TASK run on Si dangling bond (backed by three O) with added O near the interface of SiO2 on Si(110), d_int = 4.3 Å (in a-SiO2, from interface #2) (remark: one site in one model; shallow levels aren't counted; a lower structure may be missing) finished: stable charge q for EV ≤ EF ≤ EC of Si = -1 e